Computed values

[r2SCAN] rhombohedral Ba3CaO4 (space group No. 167), (11-23) facet (remark: perhaps lowered by a distortion): γ_surf = 0.2 J/m2
[r2SCAN] Er3Ni6Sn5 (space group Immm), (010) surface, no spin: γ_surf = 1.2 J/m2
[r2SCAN] rhombohedral RbLi6NbO6 (space group No. 166), (10-11) facet: γ_surf = 0.6 J/m2
[r2SCAN] monoclinic Sr2Ag3In (space group No. 8), (20-1) facet: γ_surf = 0.6 J/m2
[r2SCAN+rVV10] monoclinic Cs2(O2)Br (space group No. 12), (100) facet: γ_surf = 0.3 J/m2
[r2SCAN] Ca3Al2O6 (space group R-3), (11-20) surface: γ_surf = 1.4 J/m2
[r2SCAN] monoclinic Mg2NiNb2O8 (space group No. 15), (311) facet: γ_surf = 1.2 J/m2
[r2SCAN] Heusler Co2MnGe, (110) facet: γ_surf = 2.1 J/m2